h-boron nitride, aluminum–beryllium complex (Al$_{B}$–Be$_{B}$), at the measured lattice, charge 0, spin 1/2, about C1 symmetry, nucleus: N with 2 B at 1.42 Å and 1 Al at 1.77 Å, 2.7 Å from the atom with the most spin by HSE => l = 1 component of the spin population in the atom's PAW sphere 0.040 electrons
Ru(cyclo[CH2CHCHCHCHCH])(CO)3 adsorbed on Al/Ru-terminated RuAl(110) by rev-vdW-DF2 (remark: a ligand is bound by another atom than usual) => shortest Ru-Al distance (adsorbate Ru, surface Al) 2.51 Å, shortest ruthenium-ruthenium bond from adsorbate to surface 2.82 Å, shortest C-Ru distance (adsorbate C, surface Ru) 1.99 Å, shortest C-Al distance (adsorbate C, surface Al) 2.28 Å, shortest O-Ru distance (adsorbate O, surface Ru) 2.26 Å, longest Ru-C bond length in the adsorbate 2.42 Å
near-interface H interstitial in SiO$_{2}$/Si(111), z = 0.1 Å into a-SiO$_{2}$ (z = 0 at interface 1), nearest bonded atoms 2 Si at q = +1 and 1 Si at q = -1 by TASK (remark: one site in one model; the same calculation in HSE06 missed its lab check) => +1/-1 trap level above the silicon valence band edge 0.46 eV
cubic gallium phosphide, silicon–silicon complex (Si$_{Ga}$–Si$_{Ga}$), charge +1, C2v symmetry, local vibrational mode: the 2nd highest of 6, shared by the defect's Si and Si by r²SCAN => angular deviation from ⟨110⟩ of the motion of one atom of the defect's silicon pair 6 deg
monoclinic HfO2 (P21/c), Sr on Hf's site next to interstitial F, in its lowest form at each charge by r²SCAN (remark: not checked against measurements) => trace of the relaxation volume tensor for q = -3, E$_{F}$ at the VBM 20.1 Å³, relaxation volume in charge state -3 with the Fermi level at the conduction band minimum 17.5 Å³, linear strain dependence of the formation energy under in-plane biaxial tension on (001), defect charge -3, Fermi level pinned at the valence band edge -270 meV/%, rate of change of formation energy with axial tensile strain, stress applied along [100] only, charge -3, electron chemical potential at the valence band maximum -176 meV/%
molecule of O$_{2}$ occupying an interstice in an amorphous oxide of In and Ga in the atomic ratio 3:1 by HISS (remark: a learned potential made the glass; not checked against measurements, and a related check on crystals missed) => spread (standard deviation) of the effective U across sites neighbouring voids 0.56 eV
antipolar ZrO$_{2}$ (Pbca, No. 61) with 3.12% N occupancy of the anion positions and 1.56% of the O positions unoccupied to compensate, epitaxially constrained to the polar phase's 0% biaxially strained (111) plane, in its own most stable orientation, Zr$_{32}$O$_{61}$N$_{2}$ cell by LDA (remark: not checked against measurements) => energy relative to the polar orthorhombic Pca2_1 film -9.6 meV per formula unit
gaseous Ga(O2CH)3, name: tris(formato)gallium by binary-encounter-Bethe (BEB) theory on G0W0 levels//ωB97X-D3(BJ) (remark: this method missed its lab check) => peak electron-impact total ionization cross section (TICS) 17.4 Å²
C (carbon) (Fd$\bar{3}$m, #227), substitutional cobalt impurity, total magnetization (μB): 2 for q = -1, 3 for q = -2 by HSE (remark: such values missed their lab check) => photoluminescence linewidth at 0 K for recombination of a conduction-band electron with the defect in charge state -1 0.27 eV, photoluminescence linewidth at 0 K for recombination of a valence-band hole with the defect in charge state -2 0.25 eV
clean (110) surface of molybdenum, Cl atom (bonded to Si, and to Mo of the surface; one of 2 alike) of intact adsorbed SiMeCl3, 0.89 nm⁻² coverage by PBEsol ΔSCF on r2SCAN+rVV10 geometries (remark: its lab check passed, but had no case like this; at best metastable, as a reacted form is lower) => Cl 2p3/2 core-level binding energy relative to E$_{F}$ (calibrated against one experimental peak) 200.52 eV
periclase (magnesium oxide), fluorine–scandium complex (F$_{O}$–Sc$_{Mg}$), most stable configuration of each charge state by HSE (remark: the spin is unsure; the supercell may bias an open shell's anisotropy; not checked against measurements) => lower bound over defect orientations of the formation energy change per unit tensile biaxial strain in the (001) plane, defect charge 0 -231 meV/%, max. slope of formation energy vs. (001) biaxial tensile strain across orientational variants of the defect, charge 0 -167 meV/%, minimum ∂E$_{form}$/∂ε over orientations, uniaxial tension along [110] with lateral relaxation, charge state 0 -141 meV/%, rate of change of the formation energy with uniaxial-stress tensile strain along [110], q = 0, highest value over orientations -50 meV/%
the reaction Ni(CO)* → Ni* + CO* on Al/Ni-terminated NiAl(110) precovered with 4.3 Al(CH3) per nm², 0.94 nm² cell by harmonic transition-state theory on optB88-vdW//rev-vdW-DF2 (remark: the same calculation in rev-vdW-DF2 missed its lab check on clean surfaces' barriers; the barrier may be too high, as the path starts above the reactants' lowest state) => log10 of the forward rate constant in s⁻¹ at 200 °C -6.6, log10 of the forward rate constant in s⁻¹ at 300 °C -3.2, log10 of the forward rate constant in s⁻¹ at 400 °C -0.8, log10 of the site-normalized backward rate constant in s⁻¹ at unit coverages, 300 °C 1.8
saddle point for the gas-phase SiCl$_{2}$(OCH$_{3}$)$_{2}$ + CH$_{3}$OH → SiCl(OCH$_{3}$)$_{3}$ + HCl protonolysis reaction, reaction path with spin multiplicity 1 by ωB97X-D3(BJ) => bond-breaking Si···Cl distance 2.45 Å, MBO of the breaking Si–Cl bond 0.62, bond-breaking H···O distance 1.00 Å, MBO of the breaking H–O bond 0.80, length of the developing silicon–oxygen bond 1.83 Å, Mayer bond order of the developing silicon–oxygen bond 0.71
W(110), with half a layer of O in threefold hollows (2×1), surface W atom (bonded to O and 10 W, and to F of the adsorbate; 1.2 Å below the adsorbate-free surface's top heavy atom; one of 3 alike) beside reacted MoF6 (split into F5Mo (on O and W) and F (on W)), coverage 0.88 per nm² by r2SCAN+rVV10 (remark: other products may be lower) => tungsten–oxygen bond length 2.04 Å, W-W bond length (min) 2.62 Å, length of the longest tungsten–tungsten bond 3.16 Å, length of the W-F bond to the adsorbed species 2.11 Å
hexagonal gallium nitride, iron–magnesium complex (Fe$_{Ga}$–Mg$_{Ga}$), charge 0, spin 2, about Cs symmetry, nucleus: Ga with 4 N at 1.93 to 1.96 Å, 3.2 Å from the atom with the most spin, mean of 2 alike by r2SCAN on HSE06 geometries => ⁶⁹Ga quadrupolar coupling constant C$_{Q}$ 9.30 MHz, Voronoi spin population of the atom 0.018 electrons
otherwise H-saturated Ge(110), reaction AlCl3(g) → AlCl2* + Cl* (dissociative adsorption) at two bonded surface atoms (bare Ge and bare Ge), slab model with a 1.36 nm² lateral cell by HSE06-D3(BJ)//r2SCAN+rVV10 (remark: not checked against measurements) => ΔE$_{ads}$ before reaction (negative if bound) -1.79 eV, reaction energy from separated reactants to product -1.59 eV
a-In–Ga–Zn–O with cation ratio In:Ga:Zn = 2:1:3, O atom (bonded to 2 In and 2 Zn; 3.29 Å from the defect) at interstitial H (charge +1; as a hydroxyl; nearest metals In at 2.5 Å, In at 2.7 Å, In at 2.8 Å, Zn at 2.9 Å and Zn at 3.1 Å) by LAK on r2SCAN geometries (remark: such values missed their lab check; a learned potential made the glass) => ¹⁷O quadrupole coupling constant (C_Q) -2.60 MHz
hydroxylated monoclinic ZrO2(-111), with 4.5 bridging OH per nm², C atom (bonded to 3 H and N; C-N 1.46 Å; one of 7 alike) of intact adsorbed Zr(NMe2)4, coverage 0.75 per nm² by r2SCAN ΔSCF on r2SCAN+rVV10 geometries (remark: not checked against measurements; a bond of the surface opens) => C 1s XPS binding-energy shift referenced to the 8-atom mean for C bonded to 3 H and N in gaseous Zr[N(CH3)2]4 -1.03 eV, initial-state part of the C 1s shift (relative to C bonded to 3 H and N in gaseous Zr(NMe2)4, a mean over 8 such atoms) 0.20 eV, final-state contribution to the C 1s core-level binding-energy shift relative to C bonded to 3 H and N in gas-phase Zr(NMe2)4, averaged over 8 such atoms -1.23 eV
(0001)-oriented β-Si$_{3}$N$_{4}$ with surface concentrations of 6.0 × 10¹⁴ NH$_{2}$/cm² and 6.0 × 10¹⁴ NH/cm², C atom (in C4H12N2Si; bonded to 3 H and N; one of 4 alike) of the adsorbed product of the step N-SiH(NMe2)2* + H → N-Si(NMe2)2* + H2 (earlier: SiH(NMe2)3 binds at N-H and loses NMe2 as HNMe2), 0.67 nm⁻² coverage by r2SCAN+rVV10 (remark: the product may have lower forms) => d$_{min}$(C–H) 1.09 Å, C-H bond length (max) 1.10 Å, carbon–nitrogen bond length 1.45 Å, height h above the top non-H atom of the adsorbate-free slab 2.5 Å
(111) face of bare rhodium, ordered monolayer of the alkyne C14H26 (R-C≡CH → RCC* + ½ H2, R = dodecyl), 5.36 molecules per square nanometre, with 1 in the computational cell by rev-vdW-DF2 (remark: this kind of calculation missed its lab check; such changes were mostly too negative) => work-function modification Δϕ due to the coating -1.53 eV
R3m-phase InGaZnO$_{4}$ doped on the Ga site at Lu/(Lu + Ga) = 11.1 at.% (1.4×10²¹ Lu atoms/cm³), crystal with separate Ga and Zn layers, neutral dopants in a periodic supercell, undoped r2SCAN lattice parameters, without SOC by HSE06 on r2SCAN geometries (remark: not checked against measurements) => M$_{rms}$·V$_{cell}$ for dopant scattering of electrons (q = 0.73 Å⁻¹, states 1.51 eV from E$_{c}$) 46 eV Å³
Sn_Ga with an additional F near the a-SiO$_{2}$/a-InGaZnO$_{4}$ interface, model 2, a-InGaZnO$_{4}$ side of interface 1, d = 3.9 Å by HSE (remark: one site in one model; its depth differs with its charge; not checked against measurements) => binding energy relative to interstitial F 7.0 Å into amorphous InGaZnO$_{4}$, bound positive, Fermi level at the amorphous InGaZnO$_{4}$ valence band edge -0.12 eV
clean (0001) surface of ruthenium, band of the antisymmetric stretch of H bonded to B and Ru (mixed with the symmetric stretch of H bonded to B and Ru; the lower in wavenumber of 2 such; one mode per cell) at the reacting site after the step BH3 → BH2* + H*, computational cell 1.0 nm² in area by GGA-PBEsol (remark: not checked against measurements; the product may have lower forms) => IR intensity per cell with the field normal to the surface 0.0 km/mol
a-InGaO (In:Ga = 1:2), H atom (neighbours Ga at 1.63 Å (which has 4 O), Ga at 1.78 Å (4 O); nearest O at 2.32 and 2.35 Å) at interstitial H (charge -1; as H on metal; nearest metals Ga at 1.6 Å, Ga at 1.8 Å, Ga at 2.9 Å, Ga at 3.1 Å and In at 3.2 Å) by LAK on r2SCAN geometries (remark: such values missed their lab check, which had only other elements; a learned potential made the glass; usually not the lowest form at this charge; includes a lasting rearrangement of the glass) => ²H C_Q 0.094 MHz, asymmetry η$_{Q}$ of the quadrupole coupling tensor 0.07
clean (110) surface of Cu, reaction N2H4 → NH2* + NH2* (dissociative adsorption), slab model with a 1.08 nm² lateral cell by RPBE//r2SCAN+rVV10 (remark: r2SCAN+rVV10 missed its lab check on barriers; a structure isn't fully relaxed) => activation barrier from the adsorbed state 0.78 eV, apparent barrier referenced to separated reactants 0.32 eV, E$_{a}$,rev 2.35 eV
Ge substituting for Ta in amorphous TaC, site-averaged by r²SCAN (remark: not checked against measurements; a learned potential made the glass) => substitutional formation energy referenced to bulk Ge and bulk Ta 3.64 eV
amorphous In-Ga-Zn oxide (In:Ga:Zn = 1:1:4), O atom (bonded to 2 In and 2 Zn at 1.97 to 2.48 Å), defect-free, quenched sample 6 by r²SCAN (remark: such values missed their lab check; a learned potential made the glass) => ¹⁷O quadrupole coupling constant (C_Q) 1.80 MHz, asymmetry η$_{Q}$ of the quadrupole coupling tensor 0.51
the reactant complex of the gas-phase reaction HfCpCl3 + Si(OH)3(Si(OH)3) → Hf(Si(OH)3)Cl3 + Si(OH)3(cyclo[CHCHCHCHCH]), singlet; second reactant: a molecular model of an oxygen vacancy, which is an Si-Si bond; surface modeled: silica by ωB97X-D3(BJ) => Hf–C separation for the bond that undergoes scission in the reaction 2.48 Å, Mayer bond order for the hafnium–carbon bond that undergoes cleavage in the reaction 1.94, scissile Si–Si bond distance 2.31 Å, MBO(Si–Si), bond broken by the reaction 0.89, distance between the Hf and Si atoms that become bonded in the reaction 3.60 Å, Mayer bond order of the new Hf–Si bond made by the reaction 0.00
La substituting for Ru in amorphous Ru$_{70}$Ta$_{30}$, site-averaged by RPBE on r2SCAN geometries (remark: not checked against measurements; a learned potential made the glass; only 1 site gave a value; sites were chosen for an easy hop of the host's atom) => vacancy-mediated migration barrier into an adjacent Ru vacancy 0.18 eV
TiSi (titanium monosilicide) (Pnma, #62), unsupported Ø 1.02 nm nanowire with [100] axial orientation, made, wire stoichiometry Ti$_{18}$Si$_{18}$, 36 atoms in the 1D unit cell by PBEsol on rescaled r2SCAN geometries (remark: functionals differ widely on its moments) => largest local magnetic moment on any atom 0.00 μ_B
cubic gallium arsenide, gallium–sulfur complex (Ga$_{As}$–S$_{As}$), charge 0, spin 1/2, about C1 symmetry, nucleus: Ga with 1 Ga at 2.37 Å and 3 As at 2.46 to 2.47 Å, 2.37 Å from the atom with the most spin by DD-PBE0 on HSE06 geometries (remark: sensitive to the k-mesh; rough, as it's sensitive to the k-mesh; the isotropic part lacks core polarization) => isotropic hyperfine parameter a(⁶⁹Ga) -50.6 MHz, b(⁶⁹Ga) (axial hf term, A∥ = a + 2b) 0.24 MHz
amorphous In-Zn oxide (In:Zn = 5:1), O atom (bonded to 2 In and 1 Zn; 3.63 Å from the defect) at an O vacancy holding two H (charge 0; as two H on metals; the missing O was bonded to 3 In; nearest metals In at 2.0 Å, In at 2.3 Å, In at 2.5 Å, Zn at 2.9 Å and In at 3.4 Å) by r²SCAN (remark: not checked against measurements; a learned potential made the glass; with the core hole its sign may differ) => O 1s XPS binding energy shift (initial-state approximation) referenced to the mean of all O sites in the defect-free film 0.01 eV, O 1s BE shift (initial state only, same atom, defective minus pristine) -0.27 eV